Q: What does HSE06 give for Bi2Te2O7 (C2/m) (+2% uniaxial strain along [100])?
A: The calculated E_g^dir is 4.234 eV.

Q: What does HSE12s give for Ag2HgGeSSe3 (Cm) (+0.5% biaxial strain in the (001) plane)?
A: The calculated E_g^dir is 0.852 eV.

Task: estimate the TASK result for Be2SnZn2Te5 (Imm2).
Answer: calculated E_g^dir 1.815 eV

Q: What does DD-r2SCANH give for CsKH2 (R3m)?
A: The calculated E_g^dir is 5.288 eV.